Computed values

reduced-density amorphous InGaZnO₄ (ρ = 4.75 g cm⁻³), Ga atom (bonded to 4 O; 3.49 Å from the defect) at an O vacancy holding one H (charge +1; as H on metal; the missing O was bonded to 2 In, 1 Ga and 1 Zn; nearest metals Ga at 2.0 Å, In at 2.0 Å, In at 2.5 Å, Zn at 2.8 Å and Zn at 3.5 Å)
functional: r²SCAN
remark: such values missed their lab check; a learned potential made the glass
quadrupole coupling C_Q of ⁷¹Ga: -18.8 MHz
field-gradient asymmetry η: 0.58